With r2SCAN+D4, we obtain for the (101) surface of Sb5Se5S2 (C2/m) a work function of 4.60 eV.

Calculations on the Sc2GeS(001) surface (I4_1/amd) with r2SCAN+rVV10 yield a work function of 4.20 eV.